Computed values

| formula | space group | method | calculated density [g/cm³] | energy relative to competing phases [meV/atom] | cohesive energy (E_coh) [eV atom⁻¹] |
|---|---|---|---|---|---|
| ordered Mg0.75Cd0.25S | P-4m2 | r2SCAN+rVV10 | 2.82 | 45 | 3.81 |